a stack of Al2SiO5 on GaN(0001) (interface 2, between N-face (000-1) GaN and Al2SiO5) was studied in TASK (remark: one small model of the interface; the same calculation in HSE06 missed its lab check), where its ΔEv (GaN VBM − a-Al2SiO5 VBM) equals 0.77 eV and its CB offset for electrons in GaN at the barrier of amorphous Al2SiO5, EC(a-Al2SiO5) − EC(GaN) equals 2.64 eV.
Within LC-ωPBE-D3(BJ)/SMD//B3LYP-D4, the aqueous oxidation of the Si-Ge bond of SiH3-GeH3 (a cluster model of SiGe) by HO2⁻ (3 further explicit waters, etchant at 1 mol/L, multistep oxidation) (remark: this method missed its lab check; ωB97M-V's barriers for Ge and SiGe are far above those from measured etch rates) is found to have a Gibbs energy of activation at 25 °C taken as the largest increase from the reactants or any preceding minimum of 72.3 kJ/mol and a log10 of the pseudo-first-order Eyring rate constant per bond in s⁻¹ at 25 °C and 1 mol/L etchant of 0.1.
Within r²SCAN ΔSCF, an O atom (neighbours Ga at 1.83 Å (which has 4 O), Ga at 1.88 Å (4 O), Zn at 2.07 Å (5 O); 3.77 Å from the defect) at an O vacancy (charge 0; the missing O was bonded to 1 In, 2 Ga and 1 Zn; nearest metals Zn at 1.5 Å, Ga at 1.7 Å, Ga at 2.3 Å, In at 2.4 Å and Ga at 3.7 Å) in low-density amorphous InGaZnO4 (5.53 g/cm³) (remark: not checked against measurements; a learned potential made the glass) is found to have a XPS chemical shift ΔEb of the O 1s level relative to its mean in the defect-free film of 0.11 eV.
The etch step (*O)SiF3 + SF4(g) → *OSF3 + SiF4(g) (SF4 breaking the last Si-O back bond; once the site has reacted with 2 HF) on OH-functionalized amorphous SiO2 at 4.1 OH/nm² (reaction site: Si, initial bonds to F: 1.56, 1.57 and 1.57 Å, to O: 1.60 Å, bond broken: 1.60 Å, cell area: 1.45 nm²) was studied in HSE06-D3(BJ)//r²SCAN+rVV10 with a ωB97M-V cluster correction (remark: r2SCAN+rVV10 missed its lab check on barriers; a better way to the gas may need less; one patch of a glass that a learned potential made; one site of one small amorphous model; the surface is metastable, as it has a lower form), where its overall energy barrier (largest increase from any state to a subsequent one, including desorption) equals 0.82 eV.
Within r²SCAN, Li_i in diamond-cubic Ge [Fd-3m, No. 227] (at the experimental lattice parameters, charge state +1) (remark: such values missed their lab check; one k-point can split like atoms by about 0.3 eV) is found to have an initial-state EB(defective) − EB(pristine) for Ge 2p, averaged over 4 atoms 2.5 Å from the defect center of 0.36 eV, an initial-state EB(defective) − EB(pristine) for Ge 2p, averaged over 2 atoms 2.8 Å from the defect center of 0.32 eV, an initial-state EB(defective) − EB(pristine) for Ge 2p, averaged over 4 atoms 2.9 Å from the defect center of 0.32 eV and an initial-state EB(defective) − EB(pristine) for Ge 2p, averaged over 5 atoms 4.7 Å from the defect center of 0.19 eV.
Ru_Cu in Cu [Fm-3m, No. 225] was studied in r²SCAN, where its relaxation volume in a 216-site supercell equals 3.1 Å^3, its shortest defect–Cu distance equals 2.56 Å and its QTAIM charge of the Ru defect atom equals -0.25 e.
Within transition-state theory with Eckart tunneling on PW6B95-D3(BJ)//ωB97X-D3(BJ), the gas-phase reaction HfI4 + SiCl(OSiH3)3 → HfClI3 + SiI(OSiH3)3 (second reactant: a molecular model of a chloride; surface modeled: silica) (remark: not checked against measurements; another of the model's groups binds in the highest saddle, which may lie too low) is found to have a base-10 logarithm of the limiting high-pressure rate constant k∞ in cm³ molecule⁻¹ s⁻¹ at 100 °C of -23.7, a base-10 logarithm of the limiting high-pressure rate constant k∞ in cm³ molecule⁻¹ s⁻¹ at 200 °C of -22.4, a base-10 logarithm of the limiting high-pressure rate constant k∞ in cm³ molecule⁻¹ s⁻¹ at 300 °C of -21.4 and a base-10 logarithm of the limiting high-pressure rate constant k∞ in cm³ molecule⁻¹ s⁻¹ at 400 °C of -20.7.
Within ωB97X-D3(BJ), gaseous CFI2 (name: fluorodiiodomethyl radical) is found to have an interatomic distance d(C-F) of 1.330 Å, a C–I distance (center to ligand) of 2.066 Å, a bond angle ∠(F–C–I) of 114 ° and an angle subtended at C by two I atoms of 119 °.
Within r²SCAN+rVV10, tetrakis(dimethylamido)zirconium adsorbed on a full inhibitor layer of bis(dimethylamino)dimethylsilane (bound by SiMe2(NMe2)2 → SiC4H12N* + C2H6N*; 1.1 per nm²), less one molecule per cell, on clean TiN(100) (1.78 nm² of surface per supercell) (remark: not checked against measurements; its electronic state is in doubt) is found to have a molecular ΔE_ads (negative for binding) of -3.22 eV.
Ta_i in β-Si3N4 (charge -2, spin 1/2, about C1 symmetry, nucleus: N with 3 Si at 1.73 to 1.74 Å, 3.4 Å from the atom with the most spin) was studied in HSE06 (remark: a lower, rearranged state exists), where its nitrogen-14 hyperfine interaction tensor eigenvalue closest to zero equals 2.38 MHz, its ¹⁴N principal hyperfine coupling constant (middle by magnitude) equals 2.39 MHz, its principal ¹⁴N hyperfine coupling constant of largest magnitude equals 4.23 MHz and its core-polarization correction to the ¹⁴N Fermi-contact hyperfine coupling equals -0.43 MHz.
A C atom (in C2H6In; bonded to 3 H and In; one of 2 alike) of reacted InMe3 (split into C2H6In (on Al) and CH3 (on Al)) on pristine Al(111) (0.91 nm⁻² coverage) was studied in PBEsol ΔSCF on r²SCAN+rVV10 geometries (remark: its lab check passed, but had no case like this; other products may be lower), where its C 1s binding energy (referenced to the Fermi level, calibrated to one measured line) equals 283.46 eV.
A surface Zn atom (bonded to 3 O, and to O of the adsorbate; 1.4 Å below the adsorbate-free surface's top heavy atom; one of 3 alike) beside the adsorbed product of the step OH* + MeSO3H → O3SMe* + H2O on ZnO(0001) (wurtzite, hydroxylated, 5.6 bridging OH/nm²) (0.92 nm⁻² coverage) was studied in PBEsol ΔSCF on r²SCAN+rVV10 geometries (remark: its lab check passed, but had no case like this; the slab has an unscreened polarization field; the slab's own field lowers the top's lines by roughly 0.2 eV against the substrate's; the product may have lower forms), where its XPS chemical shift of Zn 2p3/2 from the substrate component equals 0.60 eV.
[SiO(C2H2O3)(OH)2]²⁻ dissolved in water (tetrahedral, singlet, ligand bound by 1 alcohol O; ligand, in any protonation state: glycolate) was studied in ωB97M-V/SMD//B3LYP-D4 with no outer waters, where its Wiberg bond order from Si to the ligand's alcohol O equals 0.63, its WBI for the terminal Si–oxo bond equals 1.10, its smallest Si–O(hydroxide) Wiberg bond index (WBI) equals 0.67 and its highest Wiberg bond index (WBI) between Si and a hydroxide ligand equals 0.69.
Within r²SCAN, N on O's site next to a vacancy of O in monoclinic HfO2 [P21/c] (in its lowest form at each charge) (remark: not checked against measurements) is found to have a relaxation volume ΔV_rel of the +1 charge state, Fermi energy at the valence band edge of 0.8 Å^3, a relaxation volume at charge +1, Fermi level at the bottom of the conduction band of 1.7 Å^3, a dE_f/dε_∥ ((001) biaxial strain, tension positive, charge state +1, EF = E_VBM) of 16 meV/% and a strain sensitivity of the charged-state formation energy at the VBM, q = +1, uniaxial tensile stress along [100], signed per unit tensile strain of 12 meV/%.
Within rev-vdW-DF2//r²SCAN+rVV10, NH3 adsorbed on fluorinated α-Al2O3(0001), with 15.3 bridging F per nm² (coverage 0.73 per nm², intact) (remark: not checked against measurements) is found to have an electronic adsorption energy ΔE_ads, exothermic negative of -0.15 eV.
an unsupported (-111) nanosheet comprising 6 cationic layers of m-Hf0.5Zr0.5O2 (P21/c) (Hf and Zr in alternate planes, bare, doped with 1 Sr for Hf and 1 O vacancy per 44 Å² cell, dopants in the second cation layer) was studied in r²SCAN on r²SCAN+rVV10 geometries (remark: the same calculation in r2SCAN+rVV10 missed its lab check; includes a move of the O vacancy to the surface), where its segregation energy from the film's middle (negative if favorable) equals -0.710 eV per Sr.